According to r²SCAN-D4/SMD//B3LYP-D4, the aqueous-phase reaction of H2O with Si(SiH₃)₃-SiH₃ (Si cluster model) that breaks the Si-Si bond (3 further explicit waters, in pure water, an alternative to the lowest path found, direct path with no adduct) (remark: this method missed its lab check) has a Gibbs free energy of activation ΔG‡ at 25 °C for the greatest climb from the reactants or any previously reached minimum of 151.8 kJ mol⁻¹.
At the LC-ωPBE-D3(BJ)/SMD//B3LYP-D4 level, the aqueous cleavage of the Si-Si bond of SiH2(OH)-SiH2BH3⁻ (a cluster model of boron-doped silicon) by HF (3 further explicit waters, etchant at 1 mol/L, associative path) (remark: this method missed its lab check) shows a Gibbs free energy of activation ΔG‡ at 25 °C for the greatest climb from the reactants or any previously reached minimum of 146.2 kJ mol⁻¹ and a lg(k/s⁻¹) per bond from Eyring theory at 25 °C and c(etchant) = 1 mol/L of -12.8.